{"compound": "reaction RuI(CO)4(g) + e⁻ → Ru(CO)4(g) + I⁻(g)", "method": "B2GP-PLYP-D3(BJ)//ωB97X-D3(BJ)", "remark": "not checked against measurements", "minimum energy thermochemically required for the reaction at 0 K [eV]": -1.08}
{"compound": "gas-phase dissociative ionization e⁻ + InMe(iPr) → InMe + iPr⁺ + 2 e⁻", "method": "r²SCAN-D4//ωB97X-D3(BJ)", "remark": "not checked against measurements", "minimum energy thermochemically required for the reaction at 0 K [eV]": 8.09}
{"compound": "gas-phase ion-pair formation e⁻ + IrMe(CO) → Ir(CO)⁺ + CH3⁻ + e⁻", "method": "r²SCAN-D4//ωB97X-D3(BJ)", "remark": "not checked against measurements; includes a large, rough spin-orbit shift", "minimum energy thermochemically required for the reaction at 0 K [eV]": 11.22}
{"compound": "electron-impact ion-pair formation from gas-phase CHClBr2 giving CHClBr⁺ and Br⁻", "method": "ωB97M-V//ωB97X-D3(BJ)", "remark": "not checked against measurements", "minimum energy thermochemically required for the reaction at 0 K [eV]": 7.35}